Calculated properties

Compound	Space group	Method	Result
MgZnH3F	Cm	PBE	mean distance from F to its 3 nearest neighbours 2.069 Å; mean distance from H to its 3 nearest neighbours 1.920 Å
Ba4Cl5F3	Pm	PBEsol	mean distance from F to its 3 nearest neighbours 2.669 Å; mean distance from Cl to its 3 nearest neighbours 3.084 Å